Calculated properties

Within PBEsol (partly with r2SCAN force constants) + T-matrix and Boltzmann transport, interstitial Zn in zinc-blende GaAs (F-43m) (charge +2, no free-carrier scattering, 1e20 defects/cm³) (remark: the same calculation in r2SCAN missed its lab check on dopants that give free carriers; the defect's scattering is probably a little low) is found to have a lattice thermal conductivity at 300 K (with only the defect's force-constant change, as if it had no mass) of 24.3 W/(m K).

Within HSE06 (partly with r2SCAN force constants) + T-matrix and Boltzmann transport, substitutional arsenic on the phosphorus site (As_{P}) in gallium(III) phosphide (GaP) (neutral, 1e20 defects/cm³) (remark: the same calculation in r2SCAN missed its lab check) is found to have a lattice thermal conductivity at 300 K (with only the defect's mass change) of 77.1 W/(m K) and a lattice thermal conductivity at 300 K (with only the defect's force-constant change) of 111 W/(m K).

Substitutional hafnium on the gallium site (Hf_{Ga}) in gallium(III) nitride (GaN) (charge +1, no free-carrier scattering, 1e20 defects/cm³) was studied in PBEsol (partly with r2SCAN force constants) + T-matrix and Boltzmann transport (remark: the same calculation in r2SCAN missed its lab check on dopants that give free carriers; the defect's scattering is probably a little low; from a small supercell, whose images affect the defect strongly), where its lattice thermal conductivity at 300 K (perpendicular to c) equals 102 W/(m K) and its lattice thermal conductivity at 300 K (along c) equals 97.3 W/(m K).

An interstitial arsenic atom (As_{i}) in elemental silicon (Si) (charge +1, no free-carrier scattering, 1e20 defects/cm³) was studied in HSE06 (partly with r2SCAN force constants) + T-matrix and Boltzmann transport (remark: the same calculation in r2SCAN missed its lab check on dopants that give free carriers; from a small supercell, whose images affect the defect strongly), where its lattice thermal conductivity at 300 K (with only the defect's force-constant change, as if it had no mass) equals 82.3 W/(m K).